r²SCAN predicts that triclinic CuSnF6 (space group P-1, #2) has a shear modulus of 23.1 GPa, a Young's modulus of 54.2 GPa, a Poisson ratio of 0.17, a mass per unit volume of 4.68 g cm⁻³, a bulk modulus −V(∂P/∂V) of 22.8 GPa and a universal anisotropy of 3.1.
r2SCAN+rVV10 predicts that rhombohedral LaMg3Sb3 (space group R-3, #148) has a shear modulus of 26.7 GPa, a Young's modulus of 66.4 GPa, a Poisson ratio of 0.24, a mass per unit volume of 4.44 g cm⁻³, a bulk modulus −V(∂P/∂V) of 42.9 GPa and a universal anisotropy of 0.28.
r²SCAN gives matlockite-type SrClF (space group P4/nmm) a shear modulus of 27.6 GPa, a Young's modulus of 70.8 GPa, a Poisson ratio of 0.28, a mass per unit volume of 3.97 g cm⁻³, a bulk modulus −V(∂P/∂V) of 54.3 GPa and a universal anisotropy of 0.26. As measured, it has a bulk modulus of 61 GPa.
r²SCAN predicts that tetragonal LiMg4V3O12 (space group I-42d, #122) has a shear modulus of 55.5 GPa, a Young's modulus of 144 GPa, a Poisson ratio of 0.29, a mass per unit volume of 3.37 g cm⁻³, a bulk modulus −V(∂P/∂V) of 112 GPa and a universal anisotropy of 0.21.